Calculated properties

formula	functional	result
Σ3(111) GB in pure Cu	DFT-r2SCAN	grain boundary formation energy 0.0301 J/m²; excess volume 0.00918 angstrom; specific resistance AR 0.029 fΩ m²
oxygen chemisorbed on a one-atom-thick cobalt overlayer on the (111) face of rhodium at -4 percent strain	the mean of r2SCAN and BEEF-vdW	oxygen adsorption energy (θ = 1/4 ML) -2.80 eV; energy of adsorption of additional oxygen from 1/4 up to 1/2 monolayer coverage -1.53 eV; adsorption energy of oxygen on increasing the coverage from 1/2 to 1 ML -1.64 eV; work-function change Δφ at 1/4 monolayer 0.50 eV; energy of interchanging the first and second layers of the O-covered surface 0.35 eV per atom
gallium substituted for silicon at site 6 (next to 2 Ti and 4 Si) in atomic layer 2 of wide sample 3 of an amorphous Ti0.50Si0.50 contact on silicon	r2SCAN (VASP, relaxed, k points: 3)	energy of segregation from the bulk -1.07 eV; electron Schottky barrier shift ΔφBn 0.061 eV; extra volume due to the impurity atom 5.00 Å3
oxygen adsorbed on -2%-strained Ta(110) with a subsurface Ir layer	RPA (VASP)	adsorption energy of oxygen on increasing the coverage from 1/2 to 1 ML -4.20 eV
S for Si in plane 4 (site 2, with 3 Ge and 1 Si as neighbours) at a contact of amorphous Ti0.33(Si,Ge)0.67 on Si0.5Ge0.5, sample 4	HSE06 with spin–orbit coupling	energy of segregation from the bulk -0.41 eV; electron Schottky barrier shift ΔφBn -0.451 eV
P substituting for Si in plane 4 (site 2, 4 Si neighbors) at the a-Co0.50Si0.50/Si interface, sample 1	r2SCAN (VASP, relaxed, k points: 4)	energy of segregation from the bulk -0.62 eV; electron Schottky barrier shift ΔφBn -0.530 eV; extra volume due to the impurity atom -1.98 Å3
H3Si–SiH3 bond insertion by BF	CCSD(T) (Psi4, basis: cc-pV(T+d)Z)	insertion barrier ΔE‡ 123.41 kJ/mol
oxygen chemisorbed on a one-atom-thick platinum overlayer on the (111) face of iridium at -2 percent strain	the mean of r2SCAN and BEEF-vdW	oxygen adsorption energy (θ = 1/4 ML) -0.50 eV; energy of adsorption of additional oxygen from 1/4 up to 1/2 monolayer coverage 0.21 eV; work-function change Δφ at 1/4 monolayer 0.38 eV; surface-normal vibrational wavenumber of O at 1/4 ML 470 cm⁻¹; energy of interchanging the first and second layers of the O-covered surface -0.12 eV per atom
oxygen on a monolayer of Re on Mo(110) at +1% strain	r2SCAN (our DFT code, cutoff ev: 700, free layers: 2, k points: 12, layers: 4)	adsorption energy of oxygen on increasing the coverage from 1/2 to 1 ML -2.98 eV
Σ7(123) grain boundary of Mo with one C atom added in cavity no. 1	DFT-r2SCAN	grain boundary segregation energy per defect -1.75 eV; grain boundary formation energy 0.51 J/m²; excess volume 0.339 angstrom; specific resistance AR 0.891 fΩ m²
Si-site Sb at the junction of amorphous Ti0.50Si0.50 with Si (sample no. 10, layer 1, site no. 2, local environment: 2 Ti, 2 Si)	DFT-r2SCAN	extra volume due to the impurity atom 4.29 Å3; post-dopant-removal residual energy 0.0011 eV; absolute residual volume change after dopant removal 0.074 Å3
Mo Σ13(510) GB (2× supercell) with co-segregated interstitial S (site 1) and interstitial O (site 2)	DFT-r2SCAN	grain boundary segregation energy per defect -2.83 eV; grain boundary formation energy 0.17 J/m²; excess volume 0.560 angstrom; specific resistance AR 0.948 fΩ m²